Simulation summary

Formula & System & Functional & Remark & Result \\
\hline
OH-terminated a-InGaZnO4, reconstructed, with 3.4 F/nm² substituted for OH & recoil ejection of InF from the surface, simulated at 0 K in a 1.16 nm² cell, one trajectory: InF (4 In-O and 1 In-F bonds to the surface, In 1.99 Å below the highest atom) kicked as a whole along the outward normal with 8.959 eV, the departing fragment being the kicked atoms plus any ligands held on them, less any that have broken away & r2SCAN molecular dynamics & may be off, as the trajectory didn't conserve energy well; a learned potential made the glass & restoring force on the departing fragment at 193.3 fs 0.72 eV/Å; restoring force on the departing fragment at 269.8 fs -0.63 eV/Å; restoring force on the departing fragment at 335.8 fs 1.45 eV/Å; restoring force on the departing fragment at 421.3 fs -1.42 eV/Å; restoring force on the departing fragment at 497.8 fs 0.82 eV/Å \\
aminated monoclinic HfO2 (001) carrying 3.8 μ-NH2 per nm² plus 3.8 μ-OH per nm² & recoil ejection of Hf from the surface, kick along the outward normal to the Hf atom, which has 5 Hf-O and 1 Hf-N bonds to the surface and lies 2.15 Å below the highest atom, 1.06 nm² cell at 0 K, one trajectory after a recoil of 12.29 eV, the departing fragment being the kicked atoms with any ligands that hung on them, less any that have broken away & r2SCAN molecular dynamics & may be off, as the trajectory didn't conserve energy well & restoring force on the departing fragment at 14.8 fs 6.84 eV/Å; restoring force on the departing fragment at 31.3 fs 4.71 eV/Å; restoring force on the departing fragment at 50.8 fs 3.78 eV/Å; restoring force on the departing fragment at 76.3 fs 4.41 eV/Å; restoring force on the departing fragment at 109.3 fs 0.42 eV/Å; restoring force on the departing fragment at 154.3 fs -0.58 eV/Å \\